Zn4SSe2Te (space group I-42m), -1% uniaxial strain along [001] by DFT-PBEsol -> volume 22.7 Å³ per atom
Ca2In2S5 (space group P-3m1) by vdW-DF2 -> shear modulus (Hill average) 15.83 GPa, Young's modulus (Hill average) 41.06 GPa, elastic constant C11 70.16 GPa, elastic constant C12 27.51 GPa, elastic constant C13 17.50 GPa